Simulation summary

At the rev-vdW-DF2 level, the band of the torsion of OH bonded to Si (mixed with the Hf-C stretch of CH3 bonded to Hf; one mode per cell) at the reacting site after the step O-H* + HfCp2Me2 → O-Hf(C5H5)2Me* + CH4 on hydroxylated α-cristobalite SiO2(101) (single silanols, 4.9 OH/nm²) (1.6 nm² cell) (remark: such values missed their lab check in r2SCAN+rVV10; the product may have lower forms) shows a ν̃_harm of 440 cm-1.